Computed values

With r²SCAN, we obtain for Ba4Au3Bi [I4/mmm] a states at the Fermi level per eV per atom of its element (Ba 5d) of 0.81, a states at the Fermi level per eV per atom of its element (Au 5d) of 0.039, a states at the Fermi level per eV per atom of its element (Bi 6s) of 0.021 and a states at the Fermi level per eV per atom of its element (Bi 6p) of 0.39.
Calculations on PaPd6Tl [P4/mmm] with r²SCAN yield a states at the Fermi level per eV per atom of its element (Pa 6d) of 0.098, a states at the Fermi level per eV per atom of its element (Pa 5f) of 0.32, a states at the Fermi level per eV per atom of its element (Pd 4d) of 0.041, a states at the Fermi level per eV per atom of its element (Tl 6s) of 0.024 and a states at the Fermi level per eV per atom of its element (Tl 6p) of 0.27.
With r²SCAN, we obtain for monoclinic intermetallic Fe$_2$Ni$_2$Pd$_2$Pt [C2/m] a states at the Fermi level per eV per atom of its element (Fe 3d) of 0.79, a states at the Fermi level per eV per atom of its element (Ni 3d) of 0.78, a states at the Fermi level per eV per atom of its element (Pd 4d) of 0.34 and a states at the Fermi level per eV per atom of its element (Pt 5d) of 0.34.
Calculations on tetragonal intermetallic Pd$_9$PtBi$_2$ [P4/mmm] with r²SCAN yield a states at the Fermi level per eV per atom of its element (Pd 4d) of 0.56, a states at the Fermi level per eV per atom of its element (Pt 5d) of 1.31, a states at the Fermi level per eV per atom of its element (Bi 6s) of 0.067 and a states at the Fermi level per eV per atom of its element (Bi 6p) of 0.26.
With r²SCAN, we obtain for hexagonal nickel germanide Ni$_7$Ge [P$\bar{6}$m2] a states at the Fermi level per eV per atom of its element (Ni 3d) of 1.39, a states at the Fermi level per eV per atom of its element (Ge 4s) of 0.048 and a states at the Fermi level per eV per atom of its element (Ge 4p) of 0.26.
With r²SCAN, we obtain for hexagonal intermetallic Th$_2$ScAl$_3$ [P6$_3$/mmc] a states at the Fermi level per eV per atom of its element (Th 6d) of 0.53, a states at the Fermi level per eV per atom of its element (Th 5f) of 0.19, a states at the Fermi level per eV per atom of its element (Sc 3d) of 0.53 and a states at the Fermi level per eV per atom of its element (Al 3p) of 0.13.
With r²SCAN, we obtain for tetragonal intermetallic YCo$_4$Al$_8$ [I4/mmm] a states at the Fermi level per eV per atom of its element (Y 4d) of 0.30, a states at the Fermi level per eV per atom of its element (Co 3d) of 0.68 and a states at the Fermi level per eV per atom of its element (Al 3p) of 0.16.
Calculations on monoclinic intermetallic Ti$_4$TaIr [C2/m] with r²SCAN yield a states at the Fermi level per eV per atom of its element (Ti 3d) of 1.13, a states at the Fermi level per eV per atom of its element (Ta 5d) of 0.68 and a states at the Fermi level per eV per atom of its element (Ir 5d) of 0.16.
With r²SCAN, we obtain for CaInAl [P-6m2] a states at the Fermi level per eV per atom of its element (Ca 3d) of 0.45, a states at the Fermi level per eV per atom of its element (In 5s) of 0.034, a states at the Fermi level per eV per atom of its element (In 5p) of 0.30 and a states at the Fermi level per eV per atom of its element (Al 3p) of 0.33.
Calculations on MgZr2Rh4Zn [R-3m] with r²SCAN yield a states at the Fermi level per eV per atom of its element (Zr 4d) of 0.31, a states at the Fermi level per eV per atom of its element (Rh 4d) of 0.15 and a states at the Fermi level per eV per atom of its element (Zn 3d) of 0.004.
With r²SCAN, we obtain for LaY2Ni4Ga2 [C2/m] a states at the Fermi level per eV per atom of its element (La 5d) of 0.85, a states at the Fermi level per eV per atom of its element (La 4f) of 0.076, a states at the Fermi level per eV per atom of its element (Y 4d) of 0.71, a states at the Fermi level per eV per atom of its element (Ni 3d) of 0.51, a states at the Fermi level per eV per atom of its element (Ga 4s) of 0.028 and a states at the Fermi level per eV per atom of its element (Ga 4p) of 0.49.
Calculations on EuYb2SbBr3 [P4/mmm] with r²SCAN+rVV10 yield a states at the Fermi level per eV per atom of its element (Br 4p) of 0.001.
With r²SCAN, we obtain for monoclinic hafnium iron germanide Hf$_2$FeGe [P2$_1$/m] a states at the Fermi level per eV per atom of its element (Hf 5d) of 0.55, a states at the Fermi level per eV per atom of its element (Fe 3d) of 0.36, a states at the Fermi level per eV per atom of its element (Ge 4s) of 0.012 and a states at the Fermi level per eV per atom of its element (Ge 4p) of 0.12.
Calculations on orthorhombic intermetallic Co$_5$Ir [Amm2] with r²SCAN yield a states at the Fermi level per eV per atom of its element (Co 3d) of 0.72 and a states at the Fermi level per eV per atom of its element (Ir 5d) of 0.70.
With r²SCAN, we obtain for WNi9Zn2 [P4/mmm] a states at the Fermi level per eV per atom of its element (W 5d) of 0.36, a states at the Fermi level per eV per atom of its element (Ni 3d) of 0.51 and a states at the Fermi level per eV per atom of its element (Zn 3d) of 0.010.
Calculations on tetragonal intermetallic LiMg$_2$Pt$_5$ [I4/mmm] with r²SCAN yield a states at the Fermi level per eV per atom of its element (Pt 5d) of 0.56.
Calculations on tetragonal intermetallic NbPt$_6$Ag [P4/mmm] with r²SCAN yield a states at the Fermi level per eV per atom of its element (Nb 4d) of 0.45, a states at the Fermi level per eV per atom of its element (Pt 5d) of 0.81 and a states at the Fermi level per eV per atom of its element (Ag 4d) of 0.19.
With r²SCAN, we obtain for orthorhombic intermetallic Ba$_{14}$SrIr [Imm2] a states at the Fermi level per eV per atom of its element (Ba 5d) of 0.72, a states at the Fermi level per eV per atom of its element (Sr 4d) of 0.59 and a states at the Fermi level per eV per atom of its element (Ir 5d) of 0.19.
With r²SCAN, we obtain for cubic potassium lithium cadmium fluoride K$_2$LiCdF$_6$ [Fm$\bar{3}$m] a states at the Fermi level per eV per atom of its element (Cd 4d) of 0.71 and a states at the Fermi level per eV per atom of its element (F 2p) of 0.54.
With r²SCAN, we obtain for orthorhombic vanadium manganese boride VMn$_2$B$_4$ [Immm] a states at the Fermi level per eV per atom of its element (V 3d) of 0.54, a states at the Fermi level per eV per atom of its element (Mn 3d) of 0.48 and a states at the Fermi level per eV per atom of its element (B 2p) of 0.056.
Calculations on La2IrZn16 [R3m] with r²SCAN yield a states at the Fermi level per eV per atom of its element (La 5d) of 1.08, a states at the Fermi level per eV per atom of its element (La 4f) of 0.13, a states at the Fermi level per eV per atom of its element (Ir 5d) of 0.56 and a states at the Fermi level per eV per atom of its element (Zn 3d) of 0.010.
With r²SCAN, we obtain for tetragonal iridium indium boride Ir$_4$InB$_4$ [P4$_2$/n] a states at the Fermi level per eV per atom of its element (Ir 5d) of 0.27, a states at the Fermi level per eV per atom of its element (In 5s) of 0.070, a states at the Fermi level per eV per atom of its element (In 5p) of 0.10 and a states at the Fermi level per eV per atom of its element (B 2p) of 0.069.
With r²SCAN, we obtain for monoclinic intermetallic MgPdPt$_3$ [P2$_1$/m] a states at the Fermi level per eV per atom of its element (Pd 4d) of 0.86 and a states at the Fermi level per eV per atom of its element (Pt 5d) of 0.97.
Calculations on BaCaIn2Sn2 [P-3m1] with r²SCAN yield a states at the Fermi level per eV per atom of its element (Ba 5d) of 0.55, a states at the Fermi level per eV per atom of its element (Ca 3d) of 0.31, a states at the Fermi level per eV per atom of its element (In 5s) of 0.046, a states at the Fermi level per eV per atom of its element (In 5p) of 0.24, a states at the Fermi level per eV per atom of its element (Sn 5s) of 0.014 and a states at the Fermi level per eV per atom of its element (Sn 5p) of 0.29.